aqueous cleavage of the Ge-H bond of Ge(GeH3)3-H (a cluster model of germanium) by HF with H3O⁺, 3 additional explicit water molecules, 1 M preassociated etchant, direct pathway without adduct formation by ωB97M-V/C-PCM//B3LYP-D4 (remark: this method missed its lab check) -> Gibbs energy of the reactant complex relative to the separated reactants (25 °C) 57.6 kJ/mol, Gibbs energy of the transition state relative to the separated reactants (Ge-F forms, Ge-H breaks and 3 H transfers, 25 °C) 143.6 kJ/mol, Gibbs energy of the product complex relative to the separated reactants (25 °C) 27.6 kJ/mol